DFT results

Cd3Hg2STe4 in Cm was studied in PBE+D3 (remark: doubtful: it includes the strain energy of another functional's geometry), where its mixing energy relative to Hg5STe4 and Cd5STe4 in the Imm2 structure equals 5.607 meV atom⁻¹.